Computed values

A neutral Sn vacancy (site 1 of 3) in AuCu2Sn3 in P-3m1, #164 (36-atom cell) was studied in r2SCAN meta-GGA, where its average outward relaxation of the first-neighbor shell around the defect equals 0.037 angstrom and its maximum host-atom displacement equals 0.084 angstrom. Within r2SCAN meta-GGA, a 2D sheet of MgSb2F8 is found to have a lattice parameter a of 6.829 angstrom, a unit cell dimension b of 9.037 angstrom and a geometric thickness (center to center of the outermost atoms) of 2.968 angstrom. Within GGA-PBEsol, SrCa2Te3 in Immm, #71 is found to have an enthalpy of formation of -1.68 eV/atom. A neutral Sb vacancy in a sheet of SbTeCl (36-atom cell) was studied in HSE06+D3(BJ) (remark: doubtful), where its conduction band minimum below the vacuum level equals 5.06 eV. hexagonal gallium sesquisulfide was studied in DD-r2SCANH, where its computed largest gap near EF equals 3.479 eV and its computed energy of the lowest unoccupied state relative to the highest occupied state equals 3.479 eV. When Ga2S3 (Cc) is measured, the band gap is 3.2 eV. PtPd3(11-20) in P-6m2, #187 (4.1 Å film) was studied in optB88-vdW (remark: doubtful: it includes the strain energy of another functional's geometry), where its E_surf equals 2.00 J m-2. Within GGA-PBEsol, Sr8RuIrO12 in R-3 is found to have a net magnetic moment μ of 0.14 μB/atom. Within DFT-LDA, a 2D sheet of OsO2Cl2 in I4/mmm, #139 (2 layers) (remark: doubtful) is found to have a work function Φ of 7.15 eV. Mg8ScPt6 in R-3, #148 was studied in GGA-PBEsol, where its electronic DOS in a window of about ±0.4 eV centered on the Fermi energy equals 0.391 states/eV per atom. Within r2SCAN meta-GGA, a neutral Sc vacancy (site 1 of 2) in YSc3In2N6 in P2/m, #10 (24-atom cell) is found to have an average outward relaxation of the first-neighbor shell around the defect of 0.147 angstrom and a maximum host-atom displacement of 0.159 angstrom. V9Te7Se in P1, #1 was studied in DFT-LDA (remark: doubtful: the cells may differ in a second way, such as a distortion that only some of them made, so their differences needn't come from the stated change), where its electronic DOS in a window of about ±0.4 eV centered on the Fermi energy equals 0.707 states/eV per atom. Within HSE06 hybrid DFT, a neutral native Cd interstitial in ordered Cd0.875Zn0.125S0.625Se0.375 in P3m1, #156 (48-atom cell) is found to have a computed largest gap near EF of 0.990 eV and a computed energy of the lowest unoccupied state relative to the highest occupied state of 0.562 eV. Within PBEsol+DMFT, Ta3Mo2Fe(101) in P4/mmm, #123 (9.0 Å film) is found to have a largest persistent d-electron local moment in the paramagnet of 0.582 Bohr magnetons, a largest instantaneous d-electron local moment of 1.888 Bohr magnetons and an effective mass enhancement of 1.301. Within GGA-PBEsol, Zr4AsN2S(11-20) in P-6m2, #187 (6.8 Å film) is found to have an E_surf of 1.91 J m-2. A neutral Al-on-Cu antisite (7-fold site) in ScCu9Al2 in C2/m (36-atom cell) was studied in HSE06 hybrid DFT, where its electronic DOS in a window of about ±0.4 eV centered on the Fermi energy equals 0.363 states/eV per atom. BaLaCuS3(010) in P21/m, #11 (6.1 Å film) was studied in HSE06 hybrid DFT, where its computed Eg^dir equals 1.964 eV.